DFT results

Calculations on Al1 Pt2 Zn1 (P4/mmm, #123) with r²SCAN yield a platinum electric field gradient (Vzz) of 14.4 ×10²¹ V/m² and an asymmetry parameter of the electric field gradient at Pt of 0.18.
Calculations on Au2 Ca8 Pd1 (C2/m, #12) with r²SCAN yield an unsigned quadrupole coupling constant (QCC) of Au of 182 MHz and a highest NQR transition frequency for Au of 94.9 MHz.
With r²SCAN with HSE06 band edges, we obtain for molybdenum replacing vanadium in Ba1 H2 O10 V2 Zn3 (R-3m, #166) (in the growth that favours it most) (remark: further charges may be stable; By its imaginary polar vibration the perfect crystal would distort at 0 K, and these numbers are for the undistorted form) a formation energy in the +1 charge state with the Fermi level at the valence band maximum of -2.42 eV and a formation energy in the 0 charge state with the Fermi level at the valence band maximum of 1.47 eV.
With r²SCAN+rVV10, we obtain for Gd1 H2 N1 O5 (P2_1, #4) a H a-axis RMS displacement at 298 K of 0.167 Å, a √⟨u_b²⟩ of H at 298 K of 0.184 Å, an rms thermal displacement of H atoms parallel to c at 298 K of 0.126 Å, an O a-axis RMS displacement at 298 K of 0.119 Å, a √⟨u_b²⟩ of O at 298 K of 0.114 Å and an rms thermal displacement of O atoms parallel to c at 298 K of 0.101 Å.